Calculated properties

compound	space group	system	functional	remark	result
Al2Se2Te	I41md	Br substituting for Se	the study of a defect in HSE06 (with r²SCAN+rVV10's lattice and size correction)	-	Br's donor level below the conduction-band bottom, by HSE06 1.25 eV; defect's acceptor level by HSE06, above the valence-band top 2.07 eV; defect's deepest level by HSE06, from the nearer band edge 1.25 eV
Al5BiHgMg2Te9	P1	Br substituting for Te	the study of a defect in HSE06 (with r²SCAN+rVV10's lattice and size correction)	-	Br's donor level below the conduction-band bottom, by HSE06 0.93 eV; defect's acceptor level by HSE06, above the valence-band top 1.45 eV; defect's deepest level by HSE06, from the nearer band edge 0.93 eV
AlS3Y	C2/c	Br substituting for S	a hydrogen-like model (on r²SCAN+rVV10's band mass)	a hydrogen-like estimate	Br's donor level below the conduction-band bottom, by HSE06 0.08 eV; defect's deepest level by HSE06, from the nearer band edge 0.08 eV
Bi2Mg4Al8Te13	I-4	Br on Te's site	the study of a defect in HSE06 (with r²SCAN+rVV10's lattice and size correction)	-	Br's donor level below the conduction-band bottom, by HSE06 0.76 eV; defect's acceptor level by HSE06, above the valence-band top 1.78 eV; defect's deepest level by HSE06, from the nearer band edge 0.76 eV
triplite-type Cd2FO4P	-	Br substituting for O	the study of a defect in HSE06 (with r²SCAN's lattice and size correction)	-	Br's donor level below the conduction-band bottom, by HSE06 0.62 eV; defect's acceptor level by HSE06, above the valence-band top 3.70 eV; defect's deepest level by HSE06, from the nearer band edge 0.62 eV